| Compound | Symmetry | System | Method | Remark | Result |
|---|---|---|---|---|---|
| amorphous InGaZnO4 (cooled at 3 K/ps) | - | O atom (of a hydroxyl; neighbours Ga at 1.91 Å (which has 5 O), In at 2.31 Å (3 O); H at 0.967 Å; 0.97 Å from the defect) at interstitial H (charge -1; as a hydroxyl; nearest metals Ga at 2.4 Å, In at 2.6 Å, Ga at 2.7 Å, Ga at 2.9 Å and Zn at 3.1 Å) | r²SCAN ΔSCF | a learned potential made the glass; metals trap two of the electrons, and in HSE06 such forms are almost never as stable as charge +1; without the cell's charged background, about 0.2 eV higher per unit of positive charge | O 1s chemical shift in binding energy, referenced to the average of all O sites in the defect-free film 0.70 eV |
| W(NtBu)2(NMe2)2 adsorbed on 4H-SiC(0001), with one OH on each top Si atom | - | coverage 0.56 × 10¹⁴ cm⁻², molecular state | ωB97M-V//r²SCAN+rVV10 | not checked against measurements; an idealized termination | binding energy to the surface (negative if bound) -0.91 eV |
| AlH(CH3)2* + ScCl3* -> AlH(CH3)2Cl* + ScCl2* on Al/Sc-terminated Al3Sc (111) | - | - | optB88-vdW//rev-vdW-DF2 | this method puts whole depositions too far uphill | reaction energy relative to isolated adsorbed species, without coadsorbate interactions 0.70 eV |
| Mo(110) with adsorbed Mo(CO) | - | - | rev-vdW-DF2 | - | shortest Mo(adsorbate)–Mo(surface) bond length 2.41 Å; minimum bond length from adsorbed-species carbon to surface molybdenum 2.12 Å; minimum bond length from adsorbed-species oxygen to surface molybdenum 2.09 Å; Mo-C bond length of the adsorbed species 2.09 Å; C-O bond length of the adsorbed species 1.31 Å |
| tetragonal PbTiO3 | P4mm | interstitial H | DD-RSH-CAM | a lower state may be missing; this method missed its lab check on levels | full width at half maximum of the emission band at 300 K for hole capture at charge 0 0.74 eV |
| O–Nb pair (neutral atoms, isolated) | - | lowest electronic state found, head-on collision, vs. center-of-mass energy | scalar-relativistic LDA | not checked against measurements | distance of closest approach r0 at E = 1 eV 1.235 Å; distance of closest approach r0 at E = 3 eV 1.208 Å; distance of closest approach r0 at E = 10 eV 1.134 Å; distance of closest approach r0 at E = 30 eV 1.008 Å; distance of closest approach r0 at E = 100 eV 0.824 Å; distance of closest approach r0 at E = 300 eV 0.641 Å |
| Σ9 (114)[1-10] symmetric tilt grain boundary in rock-salt MgO | - | - | PBEsol | from thin grains and few k-points, so it can be tenths of an eV off | highest occupied level relative to the bulk valence band maximum 0.54 eV; energy of the lowest empty state relative to the bulk conduction-band edge -1.33 eV |
| In2O3 in the amorphous state | - | O atom (bonded to 4 In at 2.15 to 2.33 Å), quenched, defect-free, sample ID 4 | r2SCAN | such values missed their lab check; a learned potential made the glass | C_Q(¹⁷O) 3.42 MHz; electric-field-gradient (EFG) asymmetry η 0.71 |
| amorphous oxide of Ga and Zn in the atomic ratio 1:2 | - | Ga atom (neighbours O at 1.80, 1.85, 1.86 and 1.87 Å; nearest metal Zn at 2.72 Å), quenched, defect-free, sample ID 2 | LAK ΔSCF on r²SCAN geometries | not checked against measurements; a learned potential made the glass | Ga 2p chemical shift in binding energy, referenced to the average of all Ga sites in the defect-free film -0.62 eV |
| gaseous HfCp(OMe)3 | - | name: (cyclopentadienyl)trimethoxohafnium | r²SCAN-D4//ωB97X-D3(BJ) | not checked against measurements; the ion is at best metastable | adiabatic electron affinity -0.70 eV; vertical detachment energy of the anion 0.85 eV |
| amorphous oxide of In and Ga in the atomic ratio 1:2 | - | Ga atom (neighbours O at 1.81, 1.84, 1.93 and 2.14 Å; H at 1.72 Å; nearest metal Ga at 2.78 Å; 1.72 Å from the defect) at an O vacancy holding one H (charge +1; as H on metal; the missing O was bonded to 4 Ga; nearest metals Ga at 1.8 Å, Ga at 2.0 Å, Ga at 2.2 Å, Ga at 2.2 Å and Ga at 3.3 Å) | LAK ΔSCF on r²SCAN geometries | not checked against measurements; a learned potential made the glass; without the cell's charged background, about 0.2 eV higher per unit of positive charge | Ga 2p chemical shift in binding energy, referenced to the average of all Ga sites in the defect-free film -0.02 eV |
| baddeleyite-type hafnium oxide | - | As_O, 3-coordinate O site, mean O–Hf bond length 2.08 Å, spin-only moments 0 μB (charge +5) and 1 μB (charge +4), charge +4 in a higher-lying local minimum | HISS | it has rearranged away from the named sites; one charge is never the lowest (negative U); the host also self-traps holes; such barriers missed their lab check, and real ones can be far lower | classical thermal barrier for hole capture from the 1D configuration-coordinate model, starting charge state +4 0.15 eV |